First-principles data

monoclinic ZrO2, space group P21/c, clamped to the polar phase's (001) plane at -1% biaxial strain, in its own lowest orientation
functional: HSE06 on r2SCAN+rVV10 geometries
remark: not checked against measurements
highest occupied level relative to that of the polar Pca2_1 film, aligned at the anions: -0.10 eV
ΔE_C relative to the polar Pca21 film (aligned at the anions): -0.28 eV

antipolar orthorhombic (Pbca) ZrO2 with Ce on 6.25% of the cation sites, clamped to the polar phase's (111) plane at 0% biaxial strain, in its own lowest orientation, one quasi-random Zr30Ce2O64 cell
functional: HSE06 on r2SCAN+rVV10 geometries
remark: not checked against measurements
highest occupied level relative to that of the polar Pca2_1 film, aligned at the anions: -0.11 eV
ΔE_C relative to the polar Pca21 film (aligned at the anions): 0.02 eV

Hf0.5Zr0.5O2 + 6.25 at.% Ge (cation basis), orthorhombic Pbca, antipolar, clamped to the polar phase's (111) plane at +2% biaxial strain, in its own lowest orientation, one quasi-random Hf15Zr15Ge2O64 cell
functional: HSE06 on r2SCAN+rVV10 geometries
remark: not checked against measurements
highest occupied level relative to that of the polar Pca2_1 film, aligned at the anions: 0.07 eV
ΔE_C relative to the polar Pca21 film (aligned at the anions): -0.51 eV

Si-doped Pbcn HfO2 (6.25 cat.% Si), clamped to the polar phase's (111) plane at +1% biaxial strain, in its own lowest orientation, one quasi-random Hf30Si2O64 cell
functional: HSE06 on r2SCAN+rVV10 geometries
remark: not checked against measurements
highest occupied level relative to that of the polar Pca2_1 film, aligned at the anions: -0.16 eV
ΔE_C relative to the polar Pca21 film (aligned at the anions): 0.22 eV

tetragonal (P42/nmc) phase of ZrO2 doped with Ca on 3.12% of cation sites, with 1.56% of the O sites vacant for charge compensation, clamped to the polar phase's (111) plane at -3% biaxial strain, in its own lowest orientation, one quasi-random Zr31CaO63 cell
functional: HSE06 on r2SCAN+rVV10 geometries
remark: not checked against measurements; the tetragonal cell is distorted, and is tetragonal only on average
highest occupied level relative to that of the polar Pca2_1 film, aligned at the anions: -0.18 eV
ΔE_C relative to the polar Pca21 film (aligned at the anions): 0.24 eV

magnesium-doped ZrO2, monoclinic P21/c polymorph, 3.12% cation-site substitution, 1.56% of O sites vacant as compensation, clamped to the polar phase's (001) plane at -3% biaxial strain, in its own lowest orientation, one quasi-random Zr31MgO63 cell
functional: HSE06 on r2SCAN+rVV10 geometries
remark: not checked against measurements
highest occupied level relative to that of the polar Pca2_1 film, aligned at the anions: -0.10 eV
ΔE_C relative to the polar Pca21 film (aligned at the anions): -0.04 eV

HfO2 + 3.12 at.% Mg (cation basis), orthorhombic Pbca, antipolar, with 1.56% of O sites empty to balance the dopant charge, clamped to the polar phase's (111) plane at -2% biaxial strain, in its own lowest orientation, one quasi-random Hf31MgO63 cell
functional: HSE06 on r2SCAN+rVV10 geometries
remark: not checked against measurements
highest occupied level relative to that of the polar Pca2_1 film, aligned at the anions: -0.09 eV
ΔE_C relative to the polar Pca21 film (aligned at the anions): 0.04 eV

ZrO2 + 6.25 at.% Ge (cation basis), orthorhombic Pbca, antipolar, clamped to the polar phase's (001) plane at +2% biaxial strain, in its own lowest orientation, one quasi-random Zr30Ge2O64 cell
functional: HSE06 on r2SCAN+rVV10 geometries
remark: not checked against measurements
highest occupied level relative to that of the polar Pca2_1 film, aligned at the anions: 0.19 eV
ΔE_C relative to the polar Pca21 film (aligned at the anions): -0.57 eV

strontium-doped HfO2, monoclinic P21/c polymorph, 3.12% cation-site substitution, 1.56% of O sites vacant as compensation, clamped to the polar phase's (001) plane at +3% biaxial strain, in its own lowest orientation, one quasi-random Hf31SrO63 cell
functional: HSE06 on r2SCAN+rVV10 geometries
remark: not checked against measurements
highest occupied level relative to that of the polar Pca2_1 film, aligned at the anions: -0.06 eV
ΔE_C relative to the polar Pca21 film (aligned at the anions): 0.31 eV

ZrO2 + 6.25 at.% Sc (cation basis), orthorhombic Pbca, antipolar, with 1.56% of O sites empty to balance the dopant charge, clamped to the polar phase's (111) plane at -2% biaxial strain, in its own lowest orientation, one quasi-random Zr30Sc2O63 cell
functional: HSE06 on r2SCAN+rVV10 geometries
remark: not checked against measurements
highest occupied level relative to that of the polar Pca2_1 film, aligned at the anions: -0.09 eV
ΔE_C relative to the polar Pca21 film (aligned at the anions): -0.09 eV

Hf0.5Zr0.5O2:La (Pca2₁, 6.25% cation-site substitution, 1.56% of O sites vacant for charge balance), clamped to the polar phase's (001) plane at +2% biaxial strain, in its own lowest orientation, one quasi-random Hf15Zr15La2O63 cell
functional: HSE06 on r2SCAN+rVV10 geometries
remark: not checked against measurements
highest occupied level relative to that of the polar Pca2_1 film, aligned at the anions: -0.01 eV
ΔE_C relative to the polar Pca21 film (aligned at the anions): 0.09 eV

tetragonal (P42/nmc) phase of HfO2 doped with Ba on 3.12% of cation sites, with 1.56% of the O sites vacant for charge compensation, clamped to the polar phase's (111) plane at +1% biaxial strain, in its own lowest orientation, one quasi-random Hf31BaO63 cell
functional: HSE06 on r2SCAN+rVV10 geometries
remark: not checked against measurements; the tetragonal cell is distorted, and is tetragonal only on average
highest occupied level relative to that of the polar Pca2_1 film, aligned at the anions: 0.00 eV
ΔE_C relative to the polar Pca21 film (aligned at the anions): 0.31 eV

scandium-doped Hf0.5Zr0.5O2, monoclinic P21/c polymorph, 6.25% cation-site substitution, 1.56% of O sites vacant as compensation, clamped to the polar phase's (001) plane at +2% biaxial strain, in its own lowest orientation, one quasi-random Hf15Zr15Sc2O63 cell
functional: HSE06 on r2SCAN+rVV10 geometries
remark: not checked against measurements
highest occupied level relative to that of the polar Pca2_1 film, aligned at the anions: 0.09 eV
ΔE_C relative to the polar Pca21 film (aligned at the anions): 0.12 eV

ZrO2 with the monoclinic P21/c structure and 6.25% cationic substitution by Si, clamped to the polar phase's (001) plane at -3% biaxial strain, in its own lowest orientation, one quasi-random Zr30Si2O64 cell
functional: HSE06 on r2SCAN+rVV10 geometries
remark: not checked against measurements
highest occupied level relative to that of the polar Pca2_1 film, aligned at the anions: -0.01 eV
ΔE_C relative to the polar Pca21 film (aligned at the anions): -0.10 eV

o-Hf0.5Zr0.5O2 (Pbcn), clamped to the polar phase's (001) plane at -1% biaxial strain, in its own lowest orientation, one quasi-random Hf16Zr16O64 cell
functional: HSE06 on r2SCAN+rVV10 geometries
remark: not checked against measurements
highest occupied level relative to that of the polar Pca2_1 film, aligned at the anions: -0.43 eV
ΔE_C relative to the polar Pca21 film (aligned at the anions): 0.14 eV